compound	case	theory	ΔE_mix vs. isostructural 2D GeS and 2D SnS [meV/atom]
ordered Sn0.75Ge0.25S	freestanding sheet	GGA-PBEsol	4.980